| Crystal | System | Method | Remark | Fermi contact term for ¹¹⁵In [MHz] | Principal ¹¹⁵In hyperfine coupling constant of least magnitude [MHz] | ¹¹⁵In HFCC (intermediate-magnitude principal component) [MHz] | Principal ¹¹⁵In hyperfine coupling constant of greatest magnitude [MHz] |
|---|---|---|---|---|---|---|---|
| low-density amorphous InGaZnO4 (5.53 g/cm³) | In atom (neighbours O at 2.10, 2.11 and 2.11 Å; nearest metal Zn at 2.74 Å; 2.06 Å from the defect) with the most spin in its sphere at an O vacancy holding one H (charge 0; as H on metal; the missing O was bonded to 2 In, 1 Ga and 1 Zn; nearest metals Zn at 1.6 Å, In at 2.1 Å, In at 2.7 Å, Ga at 3.2 Å and Zn at 3.5 Å) | HSE06 on r²SCAN geometries | not checked against measurements; a learned potential made the glass; this method's Ga and In couplings were 30 to 70% too small in two measured radicals; the isotropic part lacks core polarization; this form is never the stable one in HSE06 | 5264 | 5157 | 5160 | 5474 |